| compound | symmetry | theory | result |
|---|---|---|---|
| Li3BiBrCl5 | P1 | PBEsol, for one domain at 0 K | magnitude of the longitudinal piezoelectric coefficient d33 along c 2.8 pC/N |
| F₁₂Hg₃Rb₂Sn₂ | No. 12 | r2SCAN+rVV10 with independent particles and HSE06's gap | electronic contribution to the relative permittivity at the independent-particle level 3.29; polarization-dependent absorption edge shift 0.90 eV; theoretical maximum solar cell efficiency for a film 500 nm thick 2.6 %; absorption coefficient at 589 nm 0.00 per μm |